First-principles data

Calculations on La<sub>3</sub>Y<sub>2</sub>Si<sub>5</sub> [C2/c] with r²SCAN yield a volume of 24 Å³ per atom.
Calculations on MgSbTe [P-3m1] with r²SCAN+rVV10 yield an energy of formation of -0.6 eV per atom.